HSE06 hybrid DFT predicts that Sn2HfGeN4 in Cm has a formation enthalpy of -0.29 eV atom⁻¹.
DFT (PBEsol) gives FrMnBr3 in P63/mmc (remark: not the ground state) a net spin moment of 1.00 μB/atom.
DFT (PBEsol) gives Pt3Ni2Au in P4/mmm (at 5 GPa) a near-Fermi-level density of states (DOS, window half-width ≈ 0.2 eV) of 1.258 states/eV per atom, a DOS spin polarization near EF of -35.90 % and a largest on-site spin moment of 0.686 μB.
HSE06 hybrid DFT gives WGe5C6 in C222 a formation enthalpy of 0.61 eV atom⁻¹.
DFT (PBEsol) predicts that TiSiC2 in Cm has a S-wave velocity of the polycrystalline material of 4.271 km s⁻¹ and a ΘD (elastic) of 631.6 K.
MACE-MPA-0 (machine-learned potential) gives CaFePtSi2 in I-4m2 a K0 of 117 GPa.
DFT (PBEsol) gives InGa4AsBi4 in R3m (on the lattice of InGa4AsSb4) a near-Fermi-level density of states (DOS, window half-width ≈ 0.2 eV) of 0.129 states/eV per atom.
r2SCAN meta-GGA predicts that Mg2ZnN2 in I4/mmm (-2% uniaxial strain along [100]) has an average volume per atom of 11.6 A^3/atom.
MACE-MPA-0 (machine-learned potential) gives ScInSe2 in P63/mmc an arithmetic mean of the Voigt and Reuss shear moduli of 23.48 GPa, a Hill-averaged Young's modulus of 57.33 GPa, a C11 of 67.91 GPa, a C12 of 17.11 GPa, a C13 of 17.67 GPa and a C33 of 67.25 GPa.
N12-SX gives CaAu4Sb2 in R-3m a theoretical Eg of 0.00 eV.
DFT-LDA predicts that ordered MnRu2Al1.5In1.5 in I4/mmm has a theoretical Eg of 0.00 eV.
r2SCAN+rVV10 predicts that MoMn2O6 in P-31m has a formation enthalpy of -2.11 eV atom⁻¹.